DFT results

PBEsol ΔSCF on r2SCAN+rVV10 geometries gives a C atom (in C8H8O2Ru; bonded to O and Ru) of reacted tricarbonyl(1,3-cyclohexadiene)ruthenium (split into C8H8O2Ru (on Mo and O) and CO (on Mo)) on Mo(110), with half a layer of O in threefold hollows (2×1) (coverage 0.89 per nm²) (remark: its lab check passed, but had no case like this; other products may be lower) a core-level C 1s binding energy (from the Fermi level, calibrated to one measured line) of 285.87 eV. ωB97M-V//r2SCAN+rVV10 gives the reaction H* + H* → H2(g) (recombinative desorption) at two neighbouring top atoms (Ga-H and Ga-H) on H-covered GaN(0001), strained by −1.5% in its plane (H on three top atoms in four, 1.02 nm² cell) (remark: not checked against measurements) a reaction energy (to the separated products) of 2.72 eV, a reaction energy (to the adsorbed products, before desorption) of 2.46 eV and a desorption energy of the gaseous product of 0.26 eV. LC-ωPBE-D3(BJ)/SMD//B3LYP-D4 with no outer waters predicts that the aqueous conversion of [SiO(C2H5O2)(OH)2]⁻ (tetrahedral, singlet, ligand bound by 1 alcohol O, protonated at alcohol O) to [Si(C2H5O2)(OH)4]⁻ (trigonal bipyramidal, singlet, ligand bound by 1 alcohol O, protonated at alcohol O) (balanced by liquid water; ligand, in any protonation state: ethylene glycol) (remark: not checked against measurements) has a standard Gibbs energy change at 25 °C of 24.8 kJ/mol. RPBE//rev-vdW-DF2 gives the surface dissociation step AlClF2* + * → AlClF* + F* on Al/Rh-terminated RhAl(110) (remark: this method puts whole depositions too far uphill) a reaction energy (each species adsorbed separately) of 0.38 eV. a collision-limit estimate on CCSD(T)//PBE0-D3(BJ) gives the gas-phase reaction [AlMe2I]2 → 2 AlMe2I (remark: not checked against measurements) a log10 of an upper bound on the high-pressure rate constant in s⁻¹ (200 °C) of 7.0, a log10 of an upper bound on the high-pressure rate constant in s⁻¹ (300 °C) of 9.1 and a log10 of an upper bound on the high-pressure rate constant in s⁻¹ (400 °C) of 10.6. rev-vdW-DF2 on r2SCAN+rVV10 geometries gives the reaction Si-N + H2S → Si-SH + H-N of one molecule with one Si-N bond in Si44N62H26 model of a-SiN:H with 20% hydrogen content (at one 1.79 Å bond picked for a low transition state, for a low product and as typical, with the attacked Si bonded to 1 H and 3 N, and the leaving N to 1 H and 2 Si at angles of 109° and 136° to the bond) (remark: not checked against measurements; the glass is a bond-switching model; includes a lasting rearrangement of the glass) an energy of the molecule beside the bond before it reacts (relative to the free gas and the empty glass) of 0.04 eV. binary-encounter-Bethe (BEB) theory on Hartree-Fock orbitals with an ωB97M-V threshold predicts that gaseous NF2Cl (name: chlorodifluoroamine) (remark: not checked against measurements) has a total electron-impact ionization cross section at 15 eV of 0.285 Å², a total electron-impact ionization cross section at 20 eV of 1.17 Å², a total electron-impact ionization cross section at 30 eV of 3.05 Å², a total electron-impact ionization cross section at 50 eV of 5.11 Å², a total electron-impact ionization cross section at 70 eV of 5.91 Å² and a total electron-impact ionization cross section at 100 eV of 6.19 Å². GGA-PBEsol gives polar orthorhombic (Pca21) ZrO2 with La on 6.25% of the cation sites and Ta on 6.25% of the cation sites ((001) film at 0% biaxial strain, one quasi-random Zr28La2Ta2O64 cell) (remark: not checked against measurements) a mean static permittivity (at fixed strain) of 28.5, a static permittivity normal to the film (at fixed strain) of 29.9, a mean optical permittivity of 5.54, a static permittivity along the long axis a (at fixed strain) of 24.0, a static permittivity along b (at fixed strain) of 31.4 and a static permittivity along the polar axis c (at fixed strain) of 29.9. PBE0-D3(BJ)/SMD//B3LYP-D4 with no outer waters predicts that the aqueous conversion of [Zn(H2PO2)(H2O)5]⁺ (octahedral, singlet, ligand bound by 1 O) to [Zn(H2PO2)(H2O)4]⁺ (trigonal bipyramidal, singlet, ligand bound by 1 O) (balanced by liquid water; ligand, in any protonation state: hypophosphite) (remark: not checked against measurements) has a standard Gibbs energy change at 25 °C of 5.3 kJ/mol. RPA@PBEsol//r2SCAN+rVV10 gives AlCl3(ads) on surface-fluorinated monoclinic-phase HfO2(-111) with 18.3 F per 100 Å² (coverage 0.76 per nm², intact) (remark: not checked against measurements; counts from the monomer, though the vapour can be largely dimers; the surface is metastable, as it has a lower form; a bond of the surface opens) an adsorption energy (negative if bound) of -1.43 eV. ωB97M-V/C-PCM//B3LYP-D4 with no outer waters predicts that ligand exchange between [SiO(OH)3]⁻ and C6H8O7 yielding [Si(C6H6O7)(OH)3]⁻ and H2O in aqueous solution (ligand, in any protonation state: citrate) (remark: not checked against measurements, and ωB97M-V/SMD's mean absolute error on binding constants is 8.1 log units) has a log10 of the equilibrium constant at 25 °C of 13.5. harmonic transition-state theory on RPBE//rev-vdW-DF2 gives the reaction Ti(CH3)2* → Ti(CH2)(CH3)* + H* on Si-terminated C54-TiSi2(111) a log10 of the forward rate constant in s⁻¹ (200 °C) of -0.7, a log10 of the forward rate constant in s⁻¹ (300 °C) of 1.4, a log10 of the forward rate constant in s⁻¹ (400 °C) of 2.9 and a log10 of the backward rate constant in s⁻¹ (300 °C, per site at unit coverages) of 3.7. ωB97M-V/SMD//B3LYP-D4 predicts that the first intermediate in the aqueous cleavage of the Si-As bond of SiH2(OH)-AsH2 (a cluster model of arsenic-doped silicon) by F⁻ (3 further explicit waters, etchant at 1 mol/L, associative path; at this point: adduct) has a Si-As Wiberg bond order (bond to the leaving group) of 0.70, an intrinsic atomic orbital charge on the central Si of 1.16 e, an intrinsic atomic orbital charge on the leaving As of -0.35 e and a Si-F Wiberg bond order (new bond) of 0.41. r²SCAN predicts that the laterally shifted antiphase boundary on (110) in boron nitride (space group F-43m) (after sliding sideways from the ideal structure) has an expansion normal to the fault of 0.163 Å. PBEsol at r2SCAN's lattice predicts that a carbon self-interstitial adjacent to a nitrogen interstitial defect in 4H-silicon carbide (space group P63mc) (4H polytype, charge -1, C1 symmetry, local vibrational mode: the highest of 7, shared by the defect's N and C) has a harmonic wavenumber of 1298 cm-1. RPBE on rescaled PBEsol geometries gives the (332) surface of scandium trialuminide (L12 structure, unreconstructed, vicinal to (111), second lowest-energy edge termination in PBEsol at midway chemical potentials, whose least coordinated atom is Sc with 7 neighbours, with 0.33 more Sc atoms per period than the crystal and its terraces would have) (remark: not checked against measurements) a surface energy (chemical potentials midway between the pure elements' limits) of 1.22 J/m2.